Task: estimate the r2SCAN+SOC result for mobile electrons in LaAgZnAs2 (lanthanum silver zinc arsenide) in P3m1 (remark: The undoped crystal's own electrons and holes change the coefficient by 10 μV/K or more up to 10¹⁸ per cm³ at 600 K and up to 10¹⁹ at 900 K, and the second set's often at heavier doping and lower temperature too. Those values hang on the gap, and on giving electrons and holes the same relaxation time. r2SCAN usually makes a gap too narrow. HSE06 gives these bands a gap of 0.71 eV).
Answer: maximum power factor divided by relaxation time at 300 K with a Seebeck coefficient magnitude of at least 100 μV/K 15 ×10¹⁰ W/(m K² s)

Q: What does r2SCAN+SOC give for holes in Ba3In2O5Cl2 in I4/mmm?
A: The maximum power factor per unit relaxation time (PF/τ) at 300 K is 9.1 ×10¹⁰ W/(m K² s), the maximum power factor per unit relaxation time (PF/τ) at 600 K is 17 ×10¹⁰ W/(m K² s) and the maximum power factor per unit relaxation time (PF/τ) at 900 K is 25 ×10¹⁰ W/(m K² s).

Q: What does HSE06+SOC give for mobile electrons in InSnSe3 (indium tin selenide) in P-1?
A: The maximum power factor per unit relaxation time (PF/τ) at 300 K is 0.031 ×10¹⁰ W/(m K² s), the maximum power factor per unit relaxation time (PF/τ) at 600 K is 0.17 ×10¹⁰ W/(m K² s) and the maximum power factor per unit relaxation time (PF/τ) at 900 K is 0.33 ×10¹⁰ W/(m K² s).

Task: estimate the HSE06+SOC result for p-type carriers in LiCs2PO4 in Cmc21 (remark: The holes are so heavy that they may hop rather than move in bands, which the calculation assumes).
Answer: maximum power factor per unit relaxation time (PF/τ) at 300 K 10 ×10¹⁰ W/(m K² s), maximum power factor per unit relaxation time (PF/τ) at 600 K 12 ×10¹⁰ W/(m K² s) and maximum power factor per unit relaxation time (PF/τ) at 900 K 12 ×10¹⁰ W/(m K² s)